DFT results

HgAlAsTe in #25 was studied in HSE06 with spin-orbit coupling, where its bandgap calculated using HSE06 with SOC equals 0.80 eV, its HSE06 spin splitting at the valence band maximum equals 7 meV, its HSE06 linear spin-splitting constant α_VBM equals 0.48 eV Å, its proportion of Rashba-type spin texture at the VB edge calculated with HSE06 equals 42 %, its HSE06 share of the spin texture along one axis near the VBM equals 99 % and its HSE06-calculated overall uniaxial share of spin polarisation at the valence band edge equals 99 %.